Calculated properties

Crystal; Symmetry; Case; Functional; Remark; Result; measured
4H hexagonal Ag(0001) surface; -; film 7.1 angstroms in thickness; PBEsol; -; surface formation energy 0.98 J/m^2; Ag (Fm-3m): mean surface energy 1.14 J/m²
ordered NiGe0.5Si0.5; P2_1/m, monoclinic; -; PBE; doubtful: it includes the strain energy of another functional's geometry; E_form -0.39 eV/atom; -
ScInAl2N4(11-20) surface; P3m1, trigonal; film 8.3 angstroms in thickness; HSE06; -; theoretical minimum vertical band gap 2.478 eV; -
ZnGeBr6; R3, rhombohedral; 2D form, 2 layers thick; HSE06@PBE; -; theoretical bandgap energy 2.42 eV; -
PbSe; -; (001) film, about 9 Å thick, with Ge for the outermost Pb; WC; -; ionisation energy 5.30 eV; -
CaCdSn4Cu2O8; I4mm, tetragonal; -; r²SCAN+D3(BJ); -; "mass density 6.314 g/cm^3; mean distance to the closest neighbouring atom 2.101 Å; a 5.448 Å; cell parameter along the c axis 15.64 Å; mean interatomic distance between calcium and its 4 nearest neighbouring atoms 2.265 Å; mean interatomic distance between cadmium and its 4 nearest neighbouring atoms 2.219 Å"; -
Cd4Te3Se; P-43m; -; PBE+D3(BJ); doubtful: it includes the strain energy of another functional's geometry; E_form -0.39 eV/atom; -
Ti2CN; R-3m, rhombohedral; neutral titanium vacancy (VTi) (next to 6 C), 32-atom supercell; r²SCAN+rVV10; -; electronic DOS in a window of about ±0.4 eV centered on the Fermi energy 0.263 states/eV per atom; -
ordered Mg3Sb1.5As0.5; Cm, monoclinic; -; PBE; -; "mass density 3.830 g/cm^3; mean distance to the closest neighbouring atom 2.801 Å; a 16.19 Å; length of lattice vector b 4.554 Å; cell parameter along the c axis 7.797 Å; lattice parameter β (conventional cell) 117.9 degrees"; -
TiPdSi2; Pmn2_1, orthorhombic; -; PET-OMAD-S (machine-learned potential); -; cell volume per atom 14.1 Å^3/atom; -
monoclinic HfO2; P21/c; (001) surface, 5.2 Å film; LDA; -; E_vac − E_CBM 3.30 eV; HfO2 (phase not stated): electron affinity 2.7 eV
Fe2Co4Ni; -; (100) thin film, approximately 10 Å thick, indexed in the unit cell of the ordered structure; PBE; -; vacuum work function 4.47 eV; -